First-principles data

| formula | space group | system | theory | net spin moment [Bohr magnetons per atom] |
|---|---|---|---|---|
| La1 Pb2 Ru3 | P6/mmm, No. 191 | at 6 GPa | PBE | 0.1 |